DFT results

At the DFT-r2SCAN level, the (10-10) surface of Sc3Hf2Sb3 (space group P63/mcm) shows a γ_surf of 1.21 J m⁻².
According to DFT-PBEsol, the (110) surface of ZrTiC (space group Imma) has a γ_surf of 2.01 J m⁻².
At the DFT-r2SCAN level, a (31-1) slab of La2Rh2Sn (space group No. 15) shows a γ_surf of 0.96 J m⁻².
At the DFT-r2SCAN level, the (21-30) surface of WC-type VN (space group P-6m2) shows a γ_surf of 3.62 J m⁻².
At the DFT-r2SCAN level, the (10-11) surface of Sr6Nb7O21 (space group R-3) shows a γ_surf of 1.40 J m⁻².
According to DFT-r2SCAN, a (210) slab of GaAlP2 (space group No. 115) has a γ_surf of 1.23 J m⁻².
According to DFT-r2SCAN, a (100) slab of Hf3SiO8 (space group No. 5) has a γ_surf of 1.52 J m⁻².
According to r2SCAN+rVV10, a (102) slab of MgGa2GeN4 (space group No. 121) has a γ_surf of 2.23 J m⁻².
According to DFT-r2SCAN, a (31-1) slab of Mg7Pd2Ga2 (space group No. 12) has a γ_surf of 0.72 J m⁻².
According to DFT-r2SCAN, a (11-20) slab of Ca9Bi3N2 (space group No. 164) has a γ_surf of 0.71 J m⁻².
At the DFT-r2SCAN level, a (111) slab of SrCaLaBiO6 (space group No. 7) shows a γ_surf of 1.10 J m⁻².
At the DFT-r2SCAN level, the (211) surface of BeAl2O4 (space group Pnma) (remark: may be polar) shows a γ_surf of 2.29 J m⁻².
According to DFT-r2SCAN, a (10-12) slab of fluorcaphite (SrCa4(PO4)3F) has a γ_surf of 0.91 J m⁻².
According to DFT-r2SCAN, a (210) slab of Cu4TeS3 (space group No. 31) has a γ_surf of 0.42 J m⁻².
According to r2SCAN+rVV10, a (10-3) slab of Sr6Nb2O11 (space group No. 1) (remark: perhaps lowered by a distortion) has a γ_surf of 1.18 J m⁻².
At the DFT-r2SCAN level, a (010) slab of olivine-type NaTmGeO4 shows a γ_surf of 0.99 J m⁻².